First-principles data

orthorhombic CaCu2Ga4Y (Amm2), (110)-oriented surface, thickness t = 3.6 Å by HSE06 => work function 3.05 eV
trigonal S6Sn2Te (P-31m), N atom occupying a S lattice site, site fraction 1/18 by r²SCAN+D3(BJ) => computed widest gap near the Fermi level 0.926 eV, computed gap between filled and empty levels 0.000 eV
monoclinic AgMn2Pd6 (C2/m), (100)-oriented surface, thickness t = 4.1 Å by r2SCAN (remark: not the ground state) => density of states within about 0.2 eV of the Fermi level 0.556 states/eV per atom, spin polarisation near the Fermi level -33.87 %, largest spin moment on one atom 4.357 μB
LaRh4Sn6 (I-42m), In substituting for Sn (site 1 of 2), 1 in 18 by rev-vdW-DF2 (remark: doubtful: it includes the strain energy of another functional's geometry) => substitution energy -0.43 eV